First-principles data

- Al2B2PAs3 (Cm): r2SCAN volume per atom 18 A^3/atom
- tetragonal Pt<sub>2</sub>Ru<sub>4</sub>NbTa (I4/mmm): SevenNet-0 (machine-learned potential) volume per atom 15 A^3/atom
- cubic Sn<sub>2</sub>Pd (Fm-3m), ε = +3% along [001], all other strain components zero: PBEsol computed energy band gap 0.0 eV; vs lab value: unstrained Sn2Pd (phase not stated): band gap 0 eV (a metal, no gap)
- orthorhombic CoB<sub>2</sub> (Pmmn): LDA DOS within ~0.2 eV of E<sub>F</sub> 0.639 states/eV per atom
- rhombohedral KFrBr<sub>2</sub> (R-3m), with the lattice vectors of FrKI<sub>2</sub>: PBEsol (remark: without LO-TO splitting) highest Γ-point phonon frequency 81 cm-1
- MnGeN2 (P63/mmc): PBEsol DOS within ~0.2 eV of E<sub>F</sub> 0.458 states/eV per atom, degree of spin polarisation around E<sub>F</sub> 25.08 %, Hill shear modulus 103.5 GPa, Young's modulus (Voigt–Reuss–Hill average) 259.9 GPa, c<sub>11</sub> 261.8 GPa, c<sub>12</sub> 79.48 GPa
- Pb2CaSnTe4 (P2/m): r2SCAN (remark: doubtful) directional harmonic mean hole mass ⟨1/m<sub>h</sub>*⟩⁻¹ 0.092 m_e
- orthorhombic InNi<sub>5</sub> (Cmmm): PET-OMat-S (machine-learned potential) Hill shear modulus 64.97 GPa, Young's modulus (Voigt–Reuss–Hill average) 172.8 GPa, Poisson's ratio (Hill) 0.330, longitudinal sound speed in the polycrystalline material 5.258 km s⁻¹, isotropic aggregate V<sub>S</sub> 2.650 km s⁻¹, Θ<sub>D</sub> (elastic) 384.1 K